{"compound": "CdBrCl2", "space_group": "P-1", "method": "r2SCAN+rVV10", "mean electron mass [m_e]": 1.40}